r²SCAN run on tetragonal Fe₄Rh₄Pt₅ (space group I4/m) finished: magnetisation μ0M = 1.16 T, spin polarization at the Fermi level = -13 %
r²SCAN run on tetragonal La₅Ir₂Au (space group I4/mcm) finished: magnetisation μ0M = 0.041 T, spin polarization at the Fermi level = 13 %
r²SCAN run on tetragonal Ni₆SbSe₂ (space group I4mm) finished: magnetisation μ0M = 0.081 T, spin polarization at the Fermi level = 16 %
r²SCAN run on tetragonal Ba₅Mg (space group P4/mmm) finished: magnetisation μ0M = 0.001 T, spin polarization at the Fermi level = -29 %
r2SCAN+U run on tetragonal Sr₂MnSbO₆ (space group I4/m) finished: magnetisation μ0M = 0.37 T
r²SCAN run on cubic Fe₇Zn (space group Fm3̄m) finished: magnetisation μ0M = 2.30 T, spin polarization at the Fermi level = -55 %
r²SCAN run on orthorhombic Fe₅Pt₆Ge (space group Immm) finished: magnetisation μ0M = 1.22 T, spin polarization at the Fermi level = -58 %
r2SCAN+rVV10 run on monoclinic Cs₃InPu₂Br₉ (space group C2/m) finished: magnetisation μ0M = 0.21 T, spin polarization at the Fermi level = 100 %
r²SCAN run on rhombohedral Sr₃PtO₆ (space group R3̄) finished: magnetisation μ0M = 0.15 T, spin polarization at the Fermi level = -100 %
r2SCAN+rVV10 run on monoclinic Tl₃Mn₂VTe₆ (space group C2/m) finished: magnetisation μ0M = 0.36 T, spin polarization at the Fermi level = 83 %
r2SCAN+rVV10 run on monoclinic CrTa₂Te₂Se₄ (space group Pc) finished: magnetisation μ0M = 0.001 T, spin polarization at the Fermi level = 0.0 %
r2SCAN+rVV10 run on triclinic C₁₃H₁₁CuN₃O₂S (space group P1̄) finished: magnetisation μ0M = 0.038 T
r²SCAN run on monoclinic RbEu(SeO₄)₂ (space group C2/m) finished: magnetisation μ0M = 0.31 T
r2SCAN+rVV10 run on orthorhombic AgMnIn₂Te₄ (space group Fmm2) finished: magnetisation μ0M = 0.20 T, spin polarization at the Fermi level = -22 %
r2SCAN+U+rVV10 run on cubic Rb₂MoBr₆ (space group Fm3̄m) finished: magnetisation μ0M = 0.082 T
r²SCAN run on tetragonal Mo₂MnGaN (space group P4/mmm) finished: magnetisation μ0M = 0.37 T, spin polarization at the Fermi level = -21 %
r2SCAN+rVV10 run on monoclinic BaGdCl₅ (space group C2/c) finished: magnetisation μ0M = 0.46 T
r2SCAN+U run on monoclinic Co₃AlO₆ (space group C2/m) finished: magnetisation μ0M = 0.72 T, spin polarization at the Fermi level = -100 %
r²SCAN run on tetragonal CeTiGe (space group I4/mmm) finished: magnetisation μ0M = 0.51 T, spin polarization at the Fermi level = 66 %
r²SCAN run on TiFeGe (space group I4/mmm) finished: magnetisation μ0M = 0.68 T, spin polarization at the Fermi level = 11 %
r2SCAN+rVV10 run on cubic Fr₂KPuBr₆ (space group Fm3̄m) finished: magnetisation μ0M = 0.14 T
r²SCAN run on cubic GaCr₄Se₈ (space group F4̄3m) finished: magnetisation μ0M = 0.45 T, spin polarization at the Fermi level = 100 %
r²SCAN run on Ni14RhGe (space group Amm2) finished: magnetisation μ0M = 0.66 T, spin polarization at the Fermi level = -68 %
r²SCAN run on TiVRhAl (space group F-43m) finished: magnetisation μ0M = 0.60 T